{"compound": "rhombohedral MoB2", "method": "OFR2", "D(E) averaged from about 0.2 eV below to about 0.2 eV above E_F [states/eV per atom]": 0.313}
{"compound": "Ni2VTe6", "space_group": "C2/m", "method": "rVV10", "D(E) averaged from about 0.2 eV below to about 0.2 eV above E_F [states/eV per atom]": 0.571, "spin polarization near E_F [%]": 27.04, "highest spin moment of any atom [μ_B]": 1.677}
{"compound": "Mg2NaAlTe4", "space_group": "I-42m", "method": "GGA-PBEsol", "ΔH_f [eV atom⁻¹]": -0.71}
{"compound": "Cu3FeMg2", "space_group": "R-3m", "method": "r²SCAN", "remark": "not the ground state", "ΔH_f [eV atom⁻¹]": 0.02}
{"compound": "ZrRuMnAl", "space_group": "F-43m", "system": "-0.8% uniaxial strain along [001]", "method": "GGA-PBEsol", "density [g/cm^3]": 7.735, "average nearest-neighbor distance ⟨d_NN⟩ [angstrom]": 2.674, "shortest Al–neighbor distance in the first coordination shell [angstrom]": 2.674, "longest Al–neighbour distance in the first coordination sphere [angstrom]": 2.674, "mean transverse strain ε_trans [%]": 0.275}
{"compound": "Mg2CdZn2Se5", "space_group": "I-4m2", "method": "HSE", "theoretical min. direct gap [eV]": 2.640}
{"compound": "CoIrSr", "space_group": "Imma", "method": "GGA-PBEsol", "D(E) averaged from about 0.2 eV below to about 0.2 eV above E_F [states/eV per atom]": 1.312, "spin polarization near E_F [%]": -56.20, "G_VRH [GPa]": 35.19, "Young's modulus E in the Hill approximation [GPa]": 96.06, "highest spin moment of any atom [μ_B]": 1.371, "ν_VRH": 0.365}
{"compound": "Sr3MoSe6", "space_group": "P21/c", "method": "r²SCAN", "density [g/cm^3]": 4.863, "average nearest-neighbor distance ⟨d_NN⟩ [angstrom]": 2.692, "lattice parameter a [angstrom]": 7.035, "cell length b [angstrom]": 7.732, "c-axis lattice parameter [angstrom]": 12.27, "β (conventional cell) [degrees]": 121.6}